First-principles data

[DFT (PBEsol)] Rb2CsTcO4 (I-4) (remark: doubtful): hole mass (harmonic mean over directions) = 4.914 m_e
[N12] Zn₃CdMg₂S₆ (P3m1) (remark: doubtful): hole mass (harmonic mean over directions) = 0.673 m_e